First-principles data

PBEsol run on ordered Sc₀.₇₅In₀.₂₅N in R3̄m finished: orientationally averaged effective hole mass (harmonic average) = 0.396 mₑ